{"compound": "gas-phase reaction cyclo[CH2CH2CH2CH2CH2CH2CHCH] → cyclo[CH2CH2CH2CH2CHCHCHCH] + H2", "method": "ωB97M(2)//PBE0-D3(BJ)", "remark": "the same calculation in ωB97M-V missed its lab check on main-group barriers", "activation enthalpy ΔH‡ at 298 K, one step [kJ mol⁻¹]": 278.2}
{"compound": "gas-phase reaction WF6 + Si(OH)(OSiH3)3 → W(OSi(OSiH3)3)F5 + HF", "system": "second reactant: a molecular model of a lone silanol; surface modeled: silica", "method": "r2SCAN-D4//ωB97X-D3(BJ)", "remark": "not checked against measurements", "enthalpic barrier at 298 K from infinitely separated reactants along the singlet reaction path [kJ mol⁻¹]": 41.7}